When CsKGa2Pb2 (P4mm) is calculated with OFR2, the electronic DOS in a window of about ±0.4 eV centered on the Fermi energy is 0.315 states/eV per atom.
We ran rVV10 on TiMoS₂Se₂ (P3m1, trigonal) and found that its electronic DOS in a window of about ±0.4 eV centered on the Fermi energy is 0.328 states/eV per atom.
We ran DFT (r2SCAN) on VNiSi (P6₃/mmc, hexagonal) and found that its electronic DOS in a window of about ±0.4 eV centered on the Fermi energy is 0.897 states/eV per atom.
We ran WC on TaNbCo₆ (P4/mmm, tetragonal) (superlattice with 1/1 periodicity) and found that its electronic DOS in a window of about ±0.4 eV centered on the Fermi energy is 1.069 states/eV per atom.
We ran hybrid DFT (HSE06) on AgAuIn₄ (P6̄m2, hexagonal) (superlattice with 1/1 periodicity) and found that its electronic DOS in a window of about ±0.4 eV centered on the Fermi energy is 0.282 states/eV per atom and its largest normal-mode wavenumber at the simulation cell's Brillouin-zone center is 152.0 cm^-1.
We ran DFT (r2SCAN) on CaFe2Ni3 (P6/mmm) and found that its electronic DOS in a window of about ±0.4 eV centered on the Fermi energy is 0.516 states/eV per atom, its spin polarization ratio near the Fermi energy is -51.91 % and its highest spin magnetic moment among all atomic sites is 2.981 Bohr magnetons.
When Mg₄NiPdAl₂ (P6̄m2, hexagonal) (superlattice with 3/3 periodicity) is calculated with DFT (LDA) (remark: doubtful: the k-mesh, or the interpolation on it, may be too coarse), the electronic DOS in a window of about ±0.4 eV centered on the Fermi energy is 0.334 states/eV per atom.
When MoWSiGe₃ (Cm, monoclinic) (superlattice with 2/2 periodicity) is calculated with DFT (r2SCAN), the electronic DOS in a window of about ±0.4 eV centered on the Fermi energy is 0.173 states/eV per atom, the Voigt–Reuss–Hill shear modulus is 166.0 GPa, the Young's modulus E in the Hill approximation is 387.0 GPa, the ν (Hill average) is 0.166, the vL (polycrystal) is 6.454 km s⁻¹ and the transverse elastic wave velocity in the polycrystal is 4.086 km s⁻¹.
We ran BEEF-vdW on Co2TeSeS2 (Pm) (1 + 1 superlattice) (remark: doubtful: the cells may be in different spin or electronic states, so their differences needn't come from the stated change) and found that its electronic DOS in a window of about ±0.4 eV centered on the Fermi energy is 0.762 states/eV per atom.
We ran DFT (PBEsol) on MgAgHf₂Zr₂Pd₂ (P4mm, tetragonal) (superlattice with 3/3 periodicity) and found that its electronic DOS in a window of about ±0.4 eV centered on the Fermi energy is 0.549 states/eV per atom.
When NbMoW₆ (Pmmm, orthorhombic) (superlattice with 1/1 periodicity) is calculated with hybrid DFT (HSE06), the electronic DOS in a window of about ±0.4 eV centered on the Fermi energy is 0.337 states/eV per atom.
We ran DFT (PBEsol) on Y₂Ag₂SiGe (P6̄m2, hexagonal) (superlattice with 1/1 periodicity) and found that its electronic DOS in a window of about ±0.4 eV centered on the Fermi energy is 0.394 states/eV per atom and its largest normal-mode wavenumber at the simulation cell's Brillouin-zone center is 294.5 cm^-1.
We ran DFT (PBEsol) on IrNi₃ (Imm2, orthorhombic) and found that its electronic DOS in a window of about ±0.4 eV centered on the Fermi energy is 1.601 states/eV per atom, its spin polarization ratio near the Fermi energy is -32.82 % and its highest spin magnetic moment among all atomic sites is 0.655 Bohr magnetons.
We ran r²SCAN+D3(BJ) on Zr2Ta2SeSTe6 (P3m1) (1 + 1 superlattice) and found that its electronic DOS in a window of about ±0.4 eV centered on the Fermi energy is 0.417 states/eV per atom.
When TaMoIr₄Co₂ (Pm, monoclinic) (superlattice with 1/1 periodicity) is calculated with DFT (r2SCAN), the electronic DOS in a window of about ±0.4 eV centered on the Fermi energy is 0.658 states/eV per atom.
When ZrSnS₂TeSe (Pm, monoclinic) (superlattice with 2/2 periodicity) is calculated with vdW-DF2, the electronic DOS in a window of about ±0.4 eV centered on the Fermi energy is 0.251 states/eV per atom.